Calculated properties

crystal & symmetry & method & remark & net moment [μB/atom] \\
\hline
Nd2MgPtO6 & P21/c & r²SCAN & 4f moments left out & 0.00 \\
K$_3$NaBe$_2$F$_8$ & P$\bar{3}$m1, trigonal & r2SCAN+rVV10 & - & 0.00 \\
PbBiTe3 & R3m & optB86b-vdW & - & 0.00 \\
LiTiCu$_4$ & F$\bar{4}$3m, cubic & r²SCAN & - & 0.00 \\